The initial uptake of tricarbonyl(1,3-cyclohexadiene)ruthenium after the inhibitor aniline (100 Pa; a full layer wherever it stays) on bare Ru(0001) versus amorphous SiO2 with 4.1 OH per nm² (precursor at 10 Pa) was studied in transition-state theory on optB88-vdW//r2SCAN+rVV10 (no better than guessing on published processes) (remark: r2SCAN+rVV10 missed its lab check on sticking probabilities; first steps on ideal surfaces, not a film's selectivity; one patch of a glass that a learned potential made; the limits are for a further step that takes 1 s or no time; the slab has a lower form; this approach missed its lab check on selectivity; uptake on Ru(0001) is rough; uptake on SiO2 may be too low), where its lower bound on log10(r_uptake on Ru(0001) / r_uptake on SiO2) at 150 °C equals 1.5, its lower bound on log10(r_uptake on Ru(0001) / r_uptake on SiO2) at 250 °C equals 2.3, its lower bound on log10(r_uptake on Ru(0001) / r_uptake on SiO2) at 350 °C equals 2.8, its orders of magnitude by which uptake on Ru(0001) is faster than on SiO2 at 150 °C, upper limit equals 10.0, its orders of magnitude by which uptake on Ru(0001) is faster than on SiO2 at 250 °C, upper limit equals 10.7 and its orders of magnitude by which uptake on Ru(0001) is faster than on SiO2 at 350 °C, upper limit equals 9.7.